Computed values

BaCuO6I (P312, #149)
functional: BEEF-vdW
calculated bandgap energy: 0.00 eV